| Crystal | Space group | Case | Theory | Remark | Result |
|---|---|---|---|---|---|
| hydrogen-passivated Si(100)-2×1 surface with a single H on every dimer atom | - | C atom (in C3H7Cl2Si; bonded to 3 H and C) of the adsorbed product of the step Si-H* + Si(nPr)Cl3 → Si-Si(nPr)Cl2* + HCl, surface coverage 0.85 nm⁻² | r2SCAN+rVV10 | the product may have lower forms | length of the C–H bond 1.09 Å; d(C–C) 1.52 Å; height z (z = 0 at the top heavy atom of the adsorbate-free surface) 3.6 Å |
| gaseous SiHF3 | - | 10 Pa in 100 Pa of N2 | unimolecular rate theory on CCSD(T)//PBE0-D3(BJ) | the same calculation in ωB97M-V missed its lab check on main-group rates | log₁₀ of the overall single-step unimolecular decomposition rate (s⁻¹) at 100 °C -38.6; log₁₀ of the overall single-step unimolecular decomposition rate (s⁻¹) at 200 °C -27.4; log₁₀ of the overall single-step unimolecular decomposition rate (s⁻¹) at 300 °C -20.2; log₁₀ of the overall single-step unimolecular decomposition rate (s⁻¹) at 400 °C -15.1 |
| gaseous TaCl4(StBu) | - | name: (tert-butanethiolato)tetrachlorotantalum | binary-encounter-Bethe (BEB) theory on Hartree-Fock orbitals with an ωB97M-V threshold | not checked against measurements; Hartree-Fock's electronic state may differ from DFT's | total electron impact ionisation cross-section at 70 eV 28.9 Å²; total electron impact ionisation cross-section at 100 eV 28.0 Å²; total electron impact ionisation cross-section at 200 eV 22.0 Å²; total electron impact ionisation cross-section at 500 eV 12.7 Å²; total electron impact ionisation cross-section at 1000 eV 7.68 Å² |
| OSiO adsorbed on Al/Co-terminated CoAl(110) | - | - | rev-vdW-DF2 | this method missed its lab check | ΔE_f (vs. H₂O(g), SiH₄(g), H₂(g)) -2.40 eV |
| α-quartz SiO₂ | P3₂21 | Li at an interstitial site, charge 0, spin 1/2, about C1 symmetry, nucleus: O with 2 Si at 1.60 to 1.61 Å, 3.46 Å from the atom with the most spin | r2SCAN on HSE06 geometries | this charge is never the stable one; its structure isn't quite that of the measured centre | ¹⁷O quadrupole coupling constant -5.26 MHz; Voronoi spin population of the atom 0.036 electrons |
| binding of C₃H₂O₄²⁻ to [In(C₃H₂O₄)(H₂O)₄]⁺ in water to give [In(C₃H₂O₄)₂(H₂O)₂]⁻ and 2 H₂O | - | ligand, in any protonation state: malonate | ωB97M-V/SMD//B3LYP-D4 with no outer waters | this method missed its lab check; the method's mean absolute error on like measurements is 8.1 log units; a structure keeps a stray imaginary mode | log10 of the association constant at 25 °C 17.9; standard Gibbs energy of reaction (Δ_rG°) at 25 °C -102.2 kJ/mol |
| amorphous In-Ga-Zn oxide (In:Ga:Zn = 1:4:1) | - | O atom (bonded to 4 Ga; 3.52 Å from the defect) at an O vacancy holding two H (charge 0; as two H on metals; the missing O was bonded to 3 Ga; nearest metals Ga at 1.8 Å, Ga at 2.0 Å, Ga at 2.4 Å, Ga at 2.8 Å and Zn at 3.2 Å) | LAK on r2SCAN geometries | such values missed their lab check; a learned potential made the glass | ¹⁷O quadrupole coupling C_Q (eQV_zz/h) 3.15 MHz |
| gaseous RhCp(CO)(CNMe) | - | name: carbonyl(cyclopentadienyl)(methyl isocyanide)rhodium | ωB97X-D3(BJ) | - | Hirshfeld atomic charge of Rh 0.19 e; Hirshfeld (stockholder) charge of coordinated cyclopentadienyl -0.16 e; Hirshfeld charge of the carbonyl ligand -0.12 e; Hirshfeld charge on the methyl isocyanide ligand 0.09 e |